Calculated properties

formula	space group	case	theory	result
AlN	-	Mg_Al, charge 0, spin 1/2, about C3v symmetry, nucleus: Al with 4 N at 1.89 to 1.90 Å, 4.24 Å from the atom with the most spin, mean of 6 alike	HSE06 hybrid DFT	aluminum-27 nuclear quadrupole coupling eQV_zz/h 1.39 MHz; EFG asymmetry parameter η 0.85; integrated spin magnetization in the atom's Voronoi volume 0.001 electrons; d-orbital spin population in the atom's PAW sphere 0.001 electrons
α-Al2O3	R-3c	As on Al's site, charge -1, spin 1/2, about C3 symmetry, nucleus: Al with 6 O at 1.79 to 1.99 Å, 3.94 Å from the atom with the most spin, mean of 3 alike	PBEsol on HSE06 geometries	aluminum-27 nuclear quadrupole coupling eQV_zz/h -5.33 MHz; integrated spin magnetization in the atom's Voronoi volume 0.001 electrons